First-principles data

| crystal | case | functional | remark | result |
|---|---|---|---|---|
| c-elemental silicon | oxygen–platinum defect pair (O$_{i}$–Pt$_{Si}$), charge +1, spin 1/2, about Cs symmetry, nucleus: Si with 4 Si at 2.35 to 2.37 Å, 6.03 Å from the atom with the most spin, mean of 2 alike | PBEsol on HSE06 geometries | probably depends on the cell's size | spin density integrated over the atom's Voronoi cell 0.018 electrons |
| 4H-carborundum | vacancy–aluminum defect pair (VC–AlSi), 4H polytype, charge 0, spin 1/2, on the hexagonal site of C and the quasi-cubic site of Si, about Cs symmetry, nucleus: Si with 4 C at 1.88 to 1.89 Å, 6.27 Å from the atom with the most spin, mean of 2 alike | HSE | - | spin density integrated over the atom's Voronoi cell 0.010 electrons; local s-channel spin population (PAW-sphere projection) 0.002 electrons; l = 1 component of the spin population in the atom's PAW sphere 0.003 electrons; atomic d spin population ρ$_{d}$ (PAW sphere) 0.002 electrons |